When a single Ta adatom on Mo(110) under 1.5% of biaxial compression is calculated with transition-state theory on PBEsol with r2SCAN+rVV10's prefactor (remark: not checked against measurements), the rate per path of hopping in the easiest direction (25 °C) is 3200 s⁻¹, the rate per path of hopping in the easiest direction (100 °C) is 170000 s⁻¹, the rate per path of hopping in the easiest direction (250 °C) is 1.6e+07 s⁻¹ and the rate per path of hopping in the easiest direction (400 °C) is 2.1e+08 s⁻¹.
We ran LAK on r2SCAN geometries on an O atom (bonded to 3 In and 1 Zn; 2.76 Å from the defect) at interstitial H (charge -1; as a hydroxyl; nearest metals In at 2.6 Å, In at 2.8 Å, In at 2.8 Å, In at 2.8 Å and In at 2.8 Å) in amorphous indium zinc oxide with an atomic In:Zn ratio of 5:1 (remark: such values missed their lab check; a learned potential made the glass; it may ionize in a larger cell; metals trap two of the electrons, and in HSE06 such forms are almost never as stable as charge +1; includes a lasting rearrangement of the glass) and found that its quadrupole coupling C_Q of ¹⁷O is -2.15 MHz.
When a surface C atom (bonded to H and 3 Si; level with the adsorbate-free surface's top heavy atom) beside reacted MeOH (split into CH3O (on Si) and H (on C)) on clean hexagonal 4H-SiC(11-20) (coverage 0.93 per nm²) is calculated with r2SCAN ΔSCF on r2SCAN+rVV10 geometries (remark: other products may be lower), the core-level C 1s binding energy (from the vacuum level of the adsorbate-free surface, calibrated to one measured line) is 288.82 eV, the core-level C 1s binding-energy shift (relative to the substrate's own line) is 1.01 eV, the initial-state part of the C 1s shift (relative to the substrate's own line) is 0.75 eV and the final-state (screening) part of the C 1s shift (relative to the substrate's own line) is 0.26 eV.
When Tc on Ti's site in rutile TiO2 (space group P42/mnm) (charge -1, spin 1, about D2h symmetry, nucleus: Ti with 6 O at 1.93 to 1.99 Å, 3.58 Å from the atom with the most spin, mean of 4 alike) is calculated with HSE06, the net spin on the atom (in its Voronoi cell) is 0.020 electrons, the net s spin on the atom (in its PAW sphere) is 0.001 electrons, the net p spin on the atom (in its PAW sphere) is 0.001 electrons and the net d spin on the atom (in its PAW sphere) is 0.019 electrons.
When an O atom (bonded to 1 In, 1 Ga and 2 Zn; to 2 Ga and 1 Zn without the defect; 3.62 Å from the defect) at interstitial H (charge -1; as a hydroxyl; nearest metals Ga at 2.3 Å, In at 2.5 Å, Ga at 2.5 Å, In at 2.6 Å and In at 2.9 Å) in amorphous multicomponent oxide with In, Ga and Zn cations in a mole ratio of 3:2:1 is calculated with r2SCAN (remark: such values missed their lab check; a learned potential made the glass; metals trap two of the electrons, and in HSE06 such forms are almost never as stable as charge +1; includes a lasting rearrangement of the glass), the quadrupole coupling C_Q of ¹⁷O is 3.14 MHz and the field-gradient asymmetry η is 0.41.
When interstitial H (charge -1; 4.6 Å into the Al0.25Ga0.75N from the interface at the N face (000-1) of Al0.25Ga0.75N; nearest its centre are H at 0.0 Å, Al at 1.8 Å and Al at 1.8 Å) in a stack of Al0.25Ga0.75N with Si3N4 films on its polar faces is calculated with PBEsol on HSE06 geometries (remark: atoms' shifts narrowly missed their lab check; one small model of the interface), the initial-state Al 2p binding-energy shift caused by the defect (mean over 2 atoms 1.8 Å from the defect's centre, the lower in value of 2 sorts there) is -0.56 eV, the initial-state Al 2p binding-energy shift caused by the defect (one atom 1.8 Å from the defect's centre, the higher in value of 2 sorts there) is -0.50 eV, the initial-state N 1s binding-energy shift caused by the defect (mean over 2 atoms 2.3 Å from the defect's centre, the 3rd highest in value of 3 sorts there) is -0.75 eV, the initial-state N 1s binding-energy shift caused by the defect (one atom 2.3 Å from the defect's centre, the 2nd highest in value of 3 sorts there) is -0.70 eV, the initial-state N 1s binding-energy shift caused by the defect (mean over 3 atoms 2.3 Å from the defect's centre, the highest in value of 3 sorts there) is -0.47 eV and the initial-state Al 2p binding-energy shift caused by the defect (one atom 2.6 Å from the defect's centre) is -0.34 eV.
When gaseous Fe(C14H16) (C14H16 has SMILES CC(CCc1ccc[cH-]1)c1ccc[cH-]1) (from the crystal with space group P21/c, 4 formula units per primitive cell) is calculated with rev-vdW-DF2, the dipole moment is 0.69 D, the lowest harmonic wavenumber is 58 cm-1 and the mean Fe-C bond length is 2.027 Å.
When a single Co adatom on O-covered Ru(0001) (θ_O = 0.25 ML) is calculated with r2SCAN+rVV10 (remark: not checked against measurements; functionals disagree on its spin; the slab's magnetism may be an artefact; the added element's arrangement is assumed), the hopping diffusion barrier in the easiest direction is 0.138 eV.